- gas-phase reaction Ru(EtCp)(dmpd) + Si(NH2)4 → Ru(EtCp)(NH2) + Si(NH2)3(CH(C(CH2)(CH3))2), second reactant: a molecular model of an amino group; surface modeled: silicon nitride; dmpd: 2,4-dimethylpentadienyl: ωB97X-D3(BJ) Ru-N distance (new bond in the first product) 1.91 Å, Ru-N Mayer bond order (new bond in the first product) 0.88, Hirshfeld charge on the Ru in the first product 0.33 e, Si-C distance (new bond in the second product) 1.90 Å, Si-C Mayer bond order (new bond in the second product) 0.94, Hirshfeld charge on the Si in the second product 0.45 e